DFT results

tetragonal HgCdTe2 (100) [zincblende (110)] on an orthorhombic InI (010) substrate / r²SCAN+rVV10 / interface separation energy 0.24 J/m2 / shortest nearest-neighbour distance across the interface 2.96 Å / interface dipole Δ 0.49 eV
tetragonal LaOF (100) on an orthorhombic Sr3GeO (100) substrate / r²SCAN+rVV10 / interface separation energy 1.25 J/m2 / shortest nearest-neighbour distance across the interface 2.37 Å / interface dipole Δ -0.75 eV
cubic SrTl (110) on a hexagonal InN (11-20) substrate / r²SCAN+rVV10 (remark: this method failed a lab check: work of separation) / interface separation energy 1.49 J/m2
Ag (001) coating on Ta2O5 (111) / r²SCAN+rVV10 (remark: this method failed a lab check: a work of adhesion's change between two substrates) / work of interfacial separation per unit area 0.63 J/m2 / work of adhesion (capped at twice the metal surface energy) 0.63 J/m2 / contact angle 121 deg
cubic LuS (100) on a tetragonal MgAs4 (100) substrate / r²SCAN+rVV10 (remark: this method failed a lab check: work of separation) / interface separation energy 1.07 J/m2
cubic CrN (100) on a monoclinic Ga2O3 (100) substrate / r²SCAN+rVV10 / interface separation energy 2.72 J/m2 / shortest nearest-neighbour distance across the interface 2.02 Å / interface dipole Δ 0.00 eV
rhombohedral CdCN2 (01-12) on a cubic MgSc2S4 (100) substrate / r²SCAN+rVV10 / interface separation energy 0.83 J/m2 / shortest nearest-neighbour distance across the interface 2.13 Å / interface dipole Δ -1.75 eV
orthorhombic Zn2SnO4 (010) [spinel (110)] on a cubic CdSe (110) substrate / r²SCAN+rVV10 / interface separation energy 1.21 J/m2 / shortest nearest-neighbour distance across the interface 2.24 Å / interface dipole Δ -0.25 eV
rhombohedral PdCoO2 (0001) on a monoclinic Cu2GeS3 (010) substrate / r²SCAN+rVV10 (remark: this method failed a lab check: work of separation) / interface separation energy 2.97 J/m2
orthorhombic Ni2Si (001) on a hexagonal Pm (0001) substrate / r²SCAN+rVV10 / interface separation energy 3.48 J/m2 / shortest nearest-neighbour distance across the interface 2.59 Å / work function of Ni2Si minus that of Pm 1.37 eV
orthorhombic Ga (100) on an orthorhombic GeS (100) substrate / r²SCAN+rVV10 (remark: this method failed a lab check: work of separation) / interface separation energy 0.55 J/m2
monoclinic MoTe2 (001) on a rhombohedral CuRhO2 (10-14) substrate / r²SCAN+rVV10 (remark: this method failed a lab check: work of separation) / interface separation energy 0.49 J/m2
R-3m PdCoO2(01-12) on Imma Zn2SnO4(100) [spinel (110)] / r²SCAN+rVV10 (remark: this method failed a lab check: work of separation) / interface separation energy 1.37 J/m2
Ti(0001) on Ta2C(0001) (anti-CdI2 structure) / r²SCAN+rVV10 (remark: this method failed its lab check) / work of interfacial separation per unit area 4.91 J/m2 / work of adhesion (capped at twice the metal surface energy) 4.81 J/m2 / contact angle 0 deg
rhombohedral As (0001) on a cubic Ca3SnO (110) substrate / r²SCAN+rVV10 (remark: this method failed a lab check: work of separation) / interface separation energy 0.85 J/m2
cubic Pt (110) on an orthorhombic La3TaO7 (001) substrate / r²SCAN+rVV10 (remark: this method failed a lab check: work of separation) / interface separation energy 1.93 J/m2
cubic YAg (110) on a cubic Gd2O3 (110) substrate / r²SCAN+rVV10 (remark: this method failed a lab check: work of separation) / interface separation energy 2.09 J/m2
Fm-3m VN(100) on I4/m Ba2CaWO6(001) / r²SCAN+rVV10 (remark: this method failed a lab check: work of separation) / interface separation energy 2.09 J/m2
monoclinic Nb2O5 (111) on a rhombohedral BaNiF6 (10-10) substrate / r²SCAN+rVV10 / interface separation energy 0.64 J/m2 / shortest nearest-neighbour distance across the interface 2.25 Å / interface dipole Δ 0.23 eV
monoclinic NbSb2 (001) on a monoclinic HfO2 (11-1) substrate / r²SCAN+rVV10 (remark: this method failed a lab check: work of separation) / interface separation energy 1.50 J/m2
cubic CuCl (110) on a tetragonal CuGaSe2 (110) substrate / r²SCAN+rVV10 / interface separation work (W_sep) 0.69 J/m2 / smallest atom-to-atom distance between the two slabs 2.31 Å / interface dipole Δ -0.08 eV
W (110) coating on RhSi (001) / r²SCAN+rVV10 / work of interfacial separation per unit area 4.35 J/m2 / work of adhesion (capped at twice the metal surface energy) 4.35 J/m2 / contact angle 84 deg / interfacial distance 2.01 Å
orthorhombic SrRuO3 (010) on a monoclinic InGa3N4 (010) [wurtzite (11-20)] substrate / r²SCAN+rVV10 (remark: this method failed a lab check: work of separation) / interface separation energy 3.06 J/m2
Pm-3m NdHg(110) on I4/m Nb21S8(110) / r²SCAN+rVV10 / interface separation energy 2.80 J/m2 / shortest nearest-neighbour distance across the interface 2.72 Å / work function of NdHg minus that of Nb21S8 -0.16 eV
hexagonal BN (0001) on a monoclinic ZnSiO3 (110) substrate / r²SCAN+rVV10 / interface separation energy 0.42 J/m2 / shortest nearest-neighbour distance across the interface 1.56 Å / interface dipole Δ 0.09 eV
rhombohedral CuInO2 (11-20) on a cubic SiGe (110) substrate / r²SCAN+rVV10 / interface separation energy 2.27 J/m2 / shortest nearest-neighbour distance across the interface 1.63 Å / interface dipole Δ -1.37 eV
rhombohedral CaPtF6 (01-12) on an orthorhombic MgGeN2 (010) substrate / r²SCAN+rVV10 / interface separation energy 1.06 J/m2 / shortest nearest-neighbour distance across the interface 2.08 Å / interface dipole Δ 0.83 eV
cubic SiGe (110) on a cubic InAs (110) substrate / r²SCAN+rVV10 / interface separation energy 1.29 J/m2 / shortest nearest-neighbour distance across the interface 2.36 Å
hexagonal BN (0001) on a rhombohedral CaPdF6 (12-32) substrate / r²SCAN+rVV10 / interface separation energy 0.14 J/m2 / shortest nearest-neighbour distance across the interface 2.53 Å / interface dipole Δ -0.77 eV
orthorhombic TaB (001) on a rhombohedral Sb (0001) substrate / r²SCAN+rVV10 / interface separation energy 1.96 J/m2 / shortest nearest-neighbour distance across the interface 2.31 Å / work function of TaB minus that of Sb -0.56 eV
hexagonal Hf (10-10) on a monoclinic ZnWO4 (010) substrate / r²SCAN+rVV10 (remark: this method failed a lab check: work of separation) / interface separation energy 2.56 J/m2
P-62m Pd2Si(11-21) on P63mc AlN(11-20) / r²SCAN+rVV10 (remark: this method failed a lab check: work of separation) / interface separation energy 2.04 J/m2